DFT results

We ran r2SCAN+rVV10 on the etch step Br2(g) → 2 Br (each on 1 Si) (Br2 breaking its Br-Br bond) on bare Si(100), with buckled dimers (p(2×2)) (1.18 nm² cell) (remark: not checked against measurements; no saddle was found) and found that its reaction barrier relative to the initial structure of the pathway is 0.00 eV.
When the reaction PH3(g) → PH2* + H* (dissociative adsorption) at the two atoms of one dimer (bare Si and bare Si) on clean Si0.5Ge0.5(001)-2×1, strained to the lattice of Si (−2.0%) (2.36 nm² cell) is calculated with rev-vdW-DF2//r2SCAN+rVV10 (remark: r2SCAN+rVV10 missed its lab check on barriers; one random arrangement of the alloy), the activation energy from the adsorbed state is 0.87 eV, the ΔETS with reactants at infinite separation as reference is -0.31 eV and the barrier for the reverse reaction is 1.70 eV.
When the etch step (*O)3SiF + HF(g) → (*O)2SiF2 + *OH (HF breaking the Si-O back bond) on α-cristobalite SiO2(101) with 4.9 F per nm² (1.63 nm² cell) is calculated with r2SCAN+rVV10 (remark: this method missed its lab check on barriers), the activation energy from the adsorbed state is 1.17 eV, the saddle-point energy relative to the separated-reactant asymptote is 0.90 eV, the reverse activation barrier is 0.87 eV and the overall energy barrier (largest rise from any state to a later one) is 1.17 eV.
We ran HSE06-D3(BJ)//r2SCAN+rVV10 on the etch step (*N)3Si(NH2) + HF(g) → (*N)2SiF(NH2) + *NH (HF breaking the Si-N back bond) on a-Si3N4 with 4.3 NH2/nm² and 4.3 NH/nm² (Si site with initial Si-N bond lengths of 1.73, 1.73, 1.79 and 1.79 Å, cleavage of the 1.79 Å bond, 1.16 nm² surface cell) (remark: r2SCAN+rVV10 missed its lab check on barriers; its edge-sharing tetrahedra may be unusually reactive; one patch of a glass that a learned potential made; one site of one small amorphous model; the surface is metastable, as it has a lower form) and found that its activation energy from the adsorbed state is 0.80 eV, its saddle-point energy relative to the separated-reactant asymptote is 0.08 eV and its reverse activation barrier is 1.72 eV.
When the etch step *WCl + *Cl → WCl2(g) (the W is an adatom, and takes Cl from the terrace) on W(110) bearing 0.9 terrace Cl per nm² (1.13 nm² surface cell) is calculated with r2SCAN+rVV10 (remark: not checked against measurements; a higher saddle may lie on the way), the reaction barrier is 0.77 eV and the transition-state energy relative to the adsorbed products is 0.74 eV.
When the reaction Ta(NtBu)(NMe2)3 → Ta(NtBu)(NMe2)2* + NMe2* (Ta(NtBu)(NMe2)3 = (tert-butylimido)tris(dimethylamido)tantalum) on clean ruthenium (0001) surface (1.01 nm² supercell) is calculated with RPBE//r2SCAN+rVV10 (remark: r2SCAN+rVV10 missed its lab check on barriers; crowded by its periodic images), the activation barrier from the adsorbed state is 0.26 eV and the ΔE‡ relative to the separated reactants is 1.02 eV.
When the reaction Ru(dmbd)(CO)3 → Ru(dmbd)(CO)2* + CO* (Ru(dmbd)(CO)3 = tricarbonyl(2,3-dimethylbutadiene)ruthenium) at a full inhibitor layer of butanethiol (bound by BuSH → C4H9S* + ½ H2; 5.6 per nm²) on bare TiN(100) surface (1.78 nm² supercell) is calculated with r2SCAN+rVV10 (remark: not checked against measurements; from a constrained structure, not a true saddle; its electronic state is in doubt; the inhibitors move aside, over an unknown barrier; the reference layer relaxed to a lower form), the activation barrier from the adsorbed state is 6.09 eV.
When the reaction GeH4(g) → GeH3* + H* (dissociative adsorption; GeH3 goes to the Ga adatom and H to the N rest atom) at an adatom and the nearest rest atom (bare Ga and bare N) on clean GaN(000-1)-(2×2) with Ga adatoms (1.05 nm² surface cell) is calculated with r2SCAN+rVV10 (remark: this method missed its lab check on barriers; no saddle was found; the barrier from the intact adsorbed state is unknown), the Ea from the start of the path is 0.00 eV.
When the reaction Cl* + H* → HCl(g) (recombinative desorption) with one atom from each of two neighbouring top atoms that aren't dimerised (GeH-Cl and GeH-H) on otherwise H-covered Ge (001)-2×1 surface with +1.5% in-plane lattice strain (2.64 nm² surface cell) is calculated with rev-vdW-DF2//r2SCAN+rVV10 (remark: r2SCAN+rVV10 missed its lab check on barriers; a lower path may exist), the energy barrier is 1.70 eV and the energy barrier of the reverse surface reaction, from adsorbed products is 1.32 eV.
We ran ωB97M-V//r2SCAN+rVV10 on the reaction Mo(CO)5* + H2 → Mo(CO)4(H2)* + CO on AlN(0001), with NH2 on three in four of the top Al atoms and NH3 on the rest, carrying the product of Mo(CO)6 → Mo(CO)5* + CO (1.00 nm² supercell) (remark: not checked against measurements; a lower path may exist; the ligand could probably leave far faster unaided; the polar slab has an unscreened field; the saddle may be that of another motion) and found that its activation barrier from the adsorbed state is 1.25 eV and its ΔE‡ relative to the separated reactants is 1.16 eV.
When the reaction C6H6N* + H2O → aniline + OH* at a full inhibitor layer of aniline (bound by aniline + OH* → C6H6N* + H2O; 4.5 per nm²) on amorphous Al2O3 with 7.2 OH per nm² (1.11 nm² cell) is calculated with rev-vdW-DF2//r2SCAN+rVV10 (remark: r2SCAN+rVV10 missed its lab check on layers' densities and losses; a higher saddle may lie on the way; one patch of a glass that a learned potential made; the slab has a lower form), the activation barrier from the adsorbed state is 1.23 eV and the ΔE‡ relative to the separated reactants is 0.37 eV.
When the reaction MoO2Cl* + H2 → (MoO2Cl·H2)* (with its H-H bond parted) on hydroxylated monoclinic ZrO2(-111), with 4.5 bridging OH per nm², carrying the product of O-H* + MoO2Cl2 → O-MoO2Cl* + HCl (1.33 nm² cell) is calculated with ωB97M-V//r2SCAN+rVV10 (remark: not checked against measurements; the precursor's own reaction is doubtful), the activation barrier from the adsorbed state is 1.89 eV and the ΔE‡ relative to the separated reactants is 1.68 eV.